{"formula": "As2Se3 (amorphous)", "case": "reaction As-Se + H2 → As-H + H-Se of one molecule with one As-Se bond, As–Se site (2.52 Å, chosen for a low product energy), product: attacked As bonded to 3 Se, leaving Se to 2 As, angle 87° relative to the bond", "xc": "r2SCAN+rVV10", "remark": "a learned potential made the glass", "distance from the attacked As to the leaving Se [Å]": 3.49, "distance from the attacked As to the molecule's attacking H [Å]": 1.53, "distance from the molecule's attacking H to the transferred H [Å]": 5.41, "distance from the leaving Se to the transferred H [Å]": 1.49}